{"compound": "Hf-Ti-Al compound HfTiAl", "space_group": "P63/mmc, hexagonal", "method": "r2SCAN", "calculated band gap [eV]": 0.00}
{"compound": "O6 Sr1 Te1 Zr1", "space_group": "P312, trigonal", "method": "HSE06", "calculated band gap [eV]": 4.57}
{"compound": "Ti2GeO6", "space_group": "P42/mnm", "method": "r2SCAN", "calculated band gap [eV]": 1.77}
{"compound": "BiSc3Te2 (bismuth scandium telluride)", "space_group": "R-3m, rhombohedral", "method": "r2SCAN", "calculated band gap [eV]": 0.00}